crystal & space group & system & functional & remark & principal ²⁹Si hyperfine value (smallest in size) [MHz] & principal ²⁹Si hyperfine value (middle in size) [MHz] & principal ²⁹Si hyperfine value (largest in size) [MHz] \\
\hline
HfSiO4 & I41/amd & Si on Hf's site next to a vacancy of Hf, charge -1, spin 1/2, about C1 symmetry, nucleus: Si with 4 O at 1.59 to 1.67 Å, part of the defect, 3.94 Å from the atom with the most spin & hybrid DFT (HSE06) & the isotropic part lacks core polarization & 0.23 & 0.24 & -0.42 \\
diamond cubic silicon & - & gallium–nickel complex (Ga$_{Si}$–Ni$_{i}$), charge 0, spin 1/2, about Cs symmetry, nucleus: Si with 4 Si at 2.34 to 2.36 Å, 4.47 Å from the atom with the most spin, mean of 2 alike & hybrid DFT (HSE06) & the isotropic part lacks core polarization & -5.24 & -5.93 & -11.3 \\